First-principles data

SCAN run on Au₂Ta (P6/mmm, no. 191) finished: average DOS within approximately ±0.2 eV of the Fermi level = 0.282 states/eV per atom, average Fermi velocity = 7.023 10⁵ m/s